Computed values

compound	case	theory	remark	result
(101)-oriented alpha-cristobalite SiO2 with a silanol number of 4.9 OH/nm2 (all single silanols)	reaction O-AlMe(OiPr)* + N2O → O-Al(OMe)(OiPr)* + N2 (oxidant's insertion; following O-H* + AlMe2(OiPr) → O-AlMe(OiPr)* + CH4; the grafted Al is bonded to one O and one OH of the surface), periodic cell with a 1.63 nm² cross section	transition-state theory on r2SCAN+rVV10	not checked against measurements	log10 of the rate of crossing the barrier in s⁻¹ (from the gas at 1 Torr, per free site, 100 °C) -16.9; log10 of the rate of crossing the barrier in s⁻¹ (from the gas at 1 Torr, per free site, 200 °C) -12.8; log10 of the rate of crossing the barrier in s⁻¹ (from the gas at 1 Torr, per free site, 300 °C) -10.1; log10 of the rate of crossing the barrier in s⁻¹ (from the gas at 1 Torr, per free site, 400 °C) -8.1; log10 of the rate constant of crossing the barrier in s⁻¹ (from the adsorbed state, 100 °C) -10.7; log10 of the rate constant of crossing the barrier in s⁻¹ (from the adsorbed state, 200 °C) -5.9
H-passivated Si(110) with a single H on every outermost Si atom	reaction Si-H* + AlMe3 → Si-AlMe2* + CH4 (ligand exchange on a hydrogen-ended surface), periodic cell with a 1.25 nm² cross section	transition-state theory on r2SCAN+rVV10	not checked against measurements	log10 of the rate of crossing the barrier in s⁻¹ (from the gas at 1 Torr, per free site, 100 °C) -8.8; log10 of the rate of crossing the barrier in s⁻¹ (from the gas at 1 Torr, per free site, 200 °C) -6.9; log10 of the rate of crossing the barrier in s⁻¹ (from the gas at 1 Torr, per free site, 300 °C) -5.6; log10 of the rate of crossing the barrier in s⁻¹ (from the gas at 1 Torr, per free site, 400 °C) -4.7; log10 of the rate constant of crossing the barrier in s⁻¹ (from the adsorbed state, 100 °C) -1.4; log10 of the rate constant of crossing the barrier in s⁻¹ (from the adsorbed state, 200 °C) 1.6
hydrogen-passivated Si0.5Ge0.5(100)-2×1 surface with a single H bonded to every dimer atom	etch step (*Ge)(*Si)(*SiH)GeH + HCl(g) → (*Ge)(*Si)GeHCl + *SiH2 (HCl breaking the Ge-Si dimer bond), Ge site, starting neighbours H 1.54 Å, Si 2.40 Å, Si 2.46 Å, Ge 2.44 Å, the 2.46 Å bond breaks, 1.22 nm² surface cell	transition-state theory on r2SCAN+rVV10	this method missed its lab check on barriers; a lower path may exist; one random arrangement of the alloy	log10 of the rate of crossing the barrier in s⁻¹ (from the gas at 1 Torr, per free site, 25 °C) -17.5; log10 of the rate of crossing the barrier in s⁻¹ (from the gas at 1 Torr, per free site, 250 °C) -8.6; log10 of the rate of crossing the barrier in s⁻¹ (from the gas at 1 Torr, per free site, 600 °C) -3.7; log10 of the rate constant of crossing the barrier in s⁻¹ (from the adsorbed state, 25 °C) -11.6; log10 of the rate constant of crossing the barrier in s⁻¹ (from the adsorbed state, 250 °C) -1.5
Ge(110), with one F on each top Ge atom	etch step (*Ge)(*GeF)2GeF + NH3(g) → (*Ge)(*GeF)2Ge(NH2) + HF(g) (NH3 replacing F), 1.36 nm² cell	transition-state theory on ωB97M-V//r2SCAN+rVV10	r2SCAN+rVV10 missed its lab check on barriers; the products lie above the transition state	log10 of the rate of crossing the barrier in s⁻¹ (from the gas at 1 Torr, per free site, 250 °C) 3.9; log10 of the rate of crossing the barrier in s⁻¹ (from the gas at 1 Torr, per free site, 600 °C) 3.0; log10 of the rate constant of crossing the barrier in s⁻¹ (from the adsorbed state, 25 °C) 2.4; log10 of the rate constant of crossing the barrier in s⁻¹ (from the adsorbed state, 250 °C) 6.4; log10 of the rate constant of crossing the barrier in s⁻¹ (from the adsorbed state, 600 °C) 8.6
BaF2(111)	ligand transfer F* + Hacac → acac* + HF, which hands acac to a top Ba atom (originally bonded to 7 F), lateral cell area of 1.48 nm²	transition-state theory on HSE06-D3(BJ)//r2SCAN+rVV10	r2SCAN+rVV10 missed its lab check on barriers; a lower path may exist; the products lie above the transition state	log10 of the rate of crossing the barrier in s⁻¹ (from the gas at 1 Torr, per free site, 150 °C) 0.8; log10 of the rate of crossing the barrier in s⁻¹ (from the gas at 1 Torr, per free site, 250 °C) 0.8; log10 of the rate of crossing the barrier in s⁻¹ (from the gas at 1 Torr, per free site, 350 °C) 0.9; log10 of the rate constant of crossing the barrier in s⁻¹ (from the adsorbed state, 150 °C) 3.7; log10 of the rate constant of crossing the barrier in s⁻¹ (from the adsorbed state, 250 °C) 5.6; log10 of the rate constant of crossing the barrier in s⁻¹ (from the adsorbed state, 350 °C) 6.9
otherwise H-terminated 4H-SiC(11-20)	reaction H(g) + F* → HF(g) (abstraction by a radical) at a surface Si atom, C-H at a neighbouring site, 1.07 nm² periodic surface cell	transition-state theory on RPBE//r2SCAN+rVV10	r2SCAN+rVV10 missed its lab check on barriers; a barrierless path may exist; a lower path may exist	log10 of the rate of crossing the barrier in s⁻¹ (from the gas at 1 Torr, per free site, 1100 °C) 1.1; log10 of the rate of crossing the barrier in s⁻¹ (from the gas at 1 Torr, per free site, 1350 °C) 1.9; log10 of the rate of crossing the barrier in s⁻¹ (from the gas at 1 Torr, per free site, 1600 °C) 2.5
bare amorphous Al2O3	etch step CF4(g) → CF3 (on 1 Al and 1 O) + F (on 1 Al) (CF4 breaking its C-F bond), 1.11 nm² cell	transition-state theory on r2SCAN+rVV10	not checked against measurements; one patch of a glass that a learned potential made	log10 of the rate of crossing the barrier in s⁻¹ (from the gas at 1 Torr, per free site, 25 °C) -17.4; log10 of the rate of crossing the barrier in s⁻¹ (from the gas at 1 Torr, per free site, 250 °C) -9.1; log10 of the rate of crossing the barrier in s⁻¹ (from the gas at 1 Torr, per free site, 600 °C) -4.4; log10 of the rate constant of crossing the barrier in s⁻¹ (from the adsorbed state, 25 °C) -11.9; log10 of the rate constant of crossing the barrier in s⁻¹ (from the adsorbed state, 250 °C) -1.6; log10 of the rate constant of crossing the barrier in s⁻¹ (from the adsorbed state, 600 °C) 3.9
otherwise H-covered Ge(001)-2×1	reaction H2O(g) → OH* + H* (dissociative adsorption; OH goes to the Sn atom and H to the Ge atom) at the two atoms of one dimer (bare Ge and bare Sn), 2.56 nm² cell	transition-state theory on HSE06-D3(BJ)//r2SCAN+rVV10 with a ωB97M-V cluster correction	r2SCAN+rVV10 missed its lab check on barriers	log10 of the rate of crossing the barrier in s⁻¹ (from the gas at 1 Torr, per free site, 300 °C) -2.0; log10 of the rate of crossing the barrier in s⁻¹ (from the gas at 1 Torr, per free site, 400 °C) -1.4; log10 of the rate of crossing the barrier in s⁻¹ (from the gas at 1 Torr, per free site, 500 °C) -0.8; log10 of the rate constant of crossing the barrier in s⁻¹ (from the adsorbed state, 300 °C) 2.8; log10 of the rate constant of crossing the barrier in s⁻¹ (from the adsorbed state, 400 °C) 4.1; log10 of the rate constant of crossing the barrier in s⁻¹ (from the adsorbed state, 500 °C) 5.2
clean Ag(111)	etch step CHF3(g) → CHF2 (on 1 Ag) + F (on 3 Ag) (CHF3 breaking its C-F bond), lateral cell area of 1.15 nm²	transition-state theory on r2SCAN+rVV10	not checked against measurements	log10 of the rate of crossing the barrier in s⁻¹ (from the gas at 1 Torr, per free site, 25 °C) -23.7; log10 of the rate of crossing the barrier in s⁻¹ (from the gas at 1 Torr, per free site, 250 °C) -11.9; log10 of the rate of crossing the barrier in s⁻¹ (from the gas at 1 Torr, per free site, 600 °C) -5.3; log10 of the rate constant of crossing the barrier in s⁻¹ (from the adsorbed state, 25 °C) -17.1; log10 of the rate constant of crossing the barrier in s⁻¹ (from the adsorbed state, 250 °C) -4.0
clean InP(110)	reaction GeH4(g) → GeH3* + H* (dissociative adsorption; GeH3 goes to the In atom and H to the P atom) at two bonded surface atoms (bare In and bare P), 1.47 nm² cell	transition-state theory on HSE06-D3(BJ)//r2SCAN+rVV10	r2SCAN+rVV10 missed its lab check on barriers	log10 of the rate of crossing the barrier in s⁻¹ (from the gas at 1 Torr, per free site, 400 °C) -2.6; log10 of the rate of crossing the barrier in s⁻¹ (from the gas at 1 Torr, per free site, 550 °C) -1.4; log10 of the rate of crossing the barrier in s⁻¹ (from the gas at 1 Torr, per free site, 700 °C) -0.5; log10 of the rate constant of crossing the barrier in s⁻¹ (from the adsorbed state, 400 °C) 3.5; log10 of the rate constant of crossing the barrier in s⁻¹ (from the adsorbed state, 550 °C) 5.2; log10 of the rate constant of crossing the barrier in s⁻¹ (from the adsorbed state, 700 °C) 6.4
amorphous Si3N4 with surface concentrations [F] = 4.3 nm⁻² and [NH] = 4.3 nm⁻²	etch step (*N)SiF3 + CF4(g) → *N(CF3) + SiF4(g) (CF4 breaking the last Si-N back bond; once the site has reacted with 2 HF), initial d(Si-F) = 1.57, 1.58, 1.58 Å and d(Si-N) = 1.67 Å at the reacting Si, 1.67 Å bond broken, cell area 1.16 nm²	transition-state theory on RPBE//r2SCAN+rVV10	r2SCAN+rVV10 missed its lab check on barriers; a structure isn't fully relaxed; its edge-sharing tetrahedra may be unusually reactive; one patch of a glass that a learned potential made; one site of one small amorphous model; the surface is metastable, as it has a lower form	log10 of the rate of crossing the barrier in s⁻¹ (from the gas at 1 Torr, per free site, 25 °C) -64.8; log10 of the rate of crossing the barrier in s⁻¹ (from the gas at 1 Torr, per free site, 250 °C) -36.2; log10 of the rate of crossing the barrier in s⁻¹ (from the gas at 1 Torr, per free site, 600 °C) -20.8
bare GaAs(110) surface	reaction PH3(g) → PH2* + H* (dissociative adsorption; PH2 goes to the Ga atom and H to the Sb atom) at two bonded surface atoms (bare Ga and bare Sb), 1.35 nm² slab cell	transition-state theory on ωB97M-V//r2SCAN+rVV10	r2SCAN+rVV10 missed its lab check on barriers	log10 of the rate of crossing the barrier in s⁻¹ (from the gas at 1 Torr, per free site, 400 °C) -4.6; log10 of the rate of crossing the barrier in s⁻¹ (from the gas at 1 Torr, per free site, 550 °C) -3.2; log10 of the rate of crossing the barrier in s⁻¹ (from the gas at 1 Torr, per free site, 700 °C) -2.2; log10 of the rate constant of crossing the barrier in s⁻¹ (from the adsorbed state, 400 °C) 0.3; log10 of the rate constant of crossing the barrier in s⁻¹ (from the adsorbed state, 550 °C) 2.6; log10 of the rate constant of crossing the barrier in s⁻¹ (from the adsorbed state, 700 °C) 4.2
hydroxyl-covered (0001) face of hexagonal La2O3 with an areal density of 10.0 OH nm⁻²	reaction O-Ta(NMe2)4* + H2O → O-Ta(NMe2)3(OH)* + HNMe2 (co-reactant's ligand exchange; following O-H* + Ta(NMe2)5 → O-Ta(NMe2)4* + HNMe2; the grafted Ta is bonded to one O of the surface), 1.20 nm² slab cell	transition-state theory on RPBE//r2SCAN+rVV10	r2SCAN+rVV10 missed its lab check on barriers; a higher saddle may lie on the way; the barrier may be largely the molecule's release from another site	log10 of the rate of crossing the barrier in s⁻¹ (from the gas at 1 Torr, per free site, 100 °C) -5.8; log10 of the rate of crossing the barrier in s⁻¹ (from the gas at 1 Torr, per free site, 200 °C) -4.1; log10 of the rate of crossing the barrier in s⁻¹ (from the gas at 1 Torr, per free site, 300 °C) -3.0; log10 of the rate of crossing the barrier in s⁻¹ (from the gas at 1 Torr, per free site, 400 °C) -2.2; log10 of the rate constant of crossing the barrier in s⁻¹ (from the adsorbed state, 100 °C) 1.7; log10 of the rate constant of crossing the barrier in s⁻¹ (from the adsorbed state, 200 °C) 4.1
otherwise H-covered diamond(110)	reaction C2H2(g) → C2H2* (addition to dangling bonds; one C atom bonds to the bare site) at a bare C atom, a neighbouring C bears H, 1.07 nm² cell	transition-state theory on HSE06-D3(BJ)//r2SCAN+rVV10	r2SCAN+rVV10 missed its lab check on barriers	log10 of the rate of crossing the barrier in s⁻¹ (from the gas at 1 Torr, per free site, 700 °C) 0.9; log10 of the rate of crossing the barrier in s⁻¹ (from the gas at 1 Torr, per free site, 900 °C) 1.3; log10 of the rate of crossing the barrier in s⁻¹ (from the gas at 1 Torr, per free site, 1100 °C) 1.6
beta-ZrF4 (-111)	ligand transfer F* + SOCl2 → Cl* + SOFCl, which hands Cl to a top Zr atom (originally bonded to 6 F), lateral cell area of 1.80 nm²	transition-state theory on RPBE//r2SCAN+rVV10	r2SCAN+rVV10 missed its lab check on barriers; the barrier may be largely the molecule's release from another site	log10 of the rate of crossing the barrier in s⁻¹ (from the gas at 1 Torr, per free site, 150 °C) -19.3; log10 of the rate of crossing the barrier in s⁻¹ (from the gas at 1 Torr, per free site, 250 °C) -15.6; log10 of the rate of crossing the barrier in s⁻¹ (from the gas at 1 Torr, per free site, 350 °C) -13.1
otherwise adsorbate-free AlSb(110) surface	reaction H2(g) + Cl* → H* + HCl(g) (exchange with a surface group; the molecule's H atom bonds to the surface group's Cl atom, and the rest of the molecule stays on the surface) at a surface Al atom, Sb-H at a neighbouring site, 1.61 nm² periodic surface cell	transition-state theory on rev-vdW-DF2//r2SCAN+rVV10	not checked against measurements	log10 of the rate of crossing the barrier in s⁻¹ (from the gas at 1 Torr, per free site, 400 °C) -8.4; log10 of the rate of crossing the barrier in s⁻¹ (from the gas at 1 Torr, per free site, 550 °C) -6.1; log10 of the rate of crossing the barrier in s⁻¹ (from the gas at 1 Torr, per free site, 700 °C) -4.5
fluorinated wz-ZnO(10-10), 11.9 F nm⁻²	ligand transfer F* + SiF3Cl → Cl* + SiF4, which hands Cl to a top Zn atom (originally bonded to 4 F and 1 O), lateral cell area of 1.34 nm²	transition-state theory on HSE06-D3(BJ)//r2SCAN+rVV10	r2SCAN+rVV10 missed its lab check on barriers; a higher saddle may lie on the way; other bonds change too; the saddle covers only a later part of the step; the saddle may be that of another motion; the surface is metastable, as it has a lower form	log10 of the rate of crossing the barrier in s⁻¹ (from the gas at 1 Torr, per free site, 150 °C) -0.3; log10 of the rate of crossing the barrier in s⁻¹ (from the gas at 1 Torr, per free site, 250 °C) -0.5; log10 of the rate of crossing the barrier in s⁻¹ (from the gas at 1 Torr, per free site, 350 °C) -0.6; log10 of the rate constant of crossing the barrier in s⁻¹ (from an intermediate, 150 °C) 6.6; log10 of the rate constant of crossing the barrier in s⁻¹ (from an intermediate, 250 °C) 7.9; log10 of the rate constant of crossing the barrier in s⁻¹ (from an intermediate, 350 °C) 8.8
amorphous InGaZnO4 surface with 6.9 OH groups per square nanometer	reaction OH* + aniline → NHPh* + H2O (surface group's replacement), periodic cell with a 1.16 nm² cross section	transition-state theory on rev-vdW-DF2//r2SCAN+rVV10	not checked against measurements; a higher saddle may lie on the way; one patch of a glass that a learned potential made; the barrier may be largely the molecule's release from another site; the products lie above the transition state	log10 of the rate of crossing the barrier in s⁻¹ (from the gas at 1 Torr, per free site, 200 °C) 4.2; log10 of the rate of crossing the barrier in s⁻¹ (from the gas at 1 Torr, per free site, 300 °C) 3.5; log10 of the rate of crossing the barrier in s⁻¹ (from the gas at 1 Torr, per free site, 400 °C) 3.0; log10 of the rate constant of crossing the barrier in s⁻¹ (from the adsorbed state, 100 °C) 5.6; log10 of the rate constant of crossing the barrier in s⁻¹ (from the adsorbed state, 200 °C) 7.2; log10 of the rate constant of crossing the barrier in s⁻¹ (from the adsorbed state, 300 °C) 8.2
amorphous Si2N2O with 1.7 NH2, 3.4 OH and 3.4 NH per nm²	etch step (*N)(*O)2Si(NH2) + HCl(g) → (*N)(*O)2SiCl + NH3(g) (HCl replacing NH2), at the Si that starts bonded to O at 1.63, O at 1.64, N at 1.71 and N at 1.72 Å, whose 1.71 Å bond breaks, 1.18 nm² cell	transition-state theory on RPBE//r2SCAN+rVV10	r2SCAN+rVV10 missed its lab check on barriers; a higher saddle may lie on the way; its edge-sharing tetrahedra may be unusually reactive; one patch of a glass that a learned potential made; one site of one small amorphous model; the saddle covers only a later part of the step; the surface is metastable, as it has a lower form	log10 of the rate of crossing the barrier in s⁻¹ (from the gas at 1 Torr, per free site, 25 °C) -7.7; log10 of the rate of crossing the barrier in s⁻¹ (from the gas at 1 Torr, per free site, 250 °C) -3.5; log10 of the rate of crossing the barrier in s⁻¹ (from the gas at 1 Torr, per free site, 600 °C) -1.3